DFT results

1. Mg2LaAu4Zn (R-3m), (10-10) surface, 5.2 Å film: r2SCAN+D3(BJ) surface energy 1.21 J/m2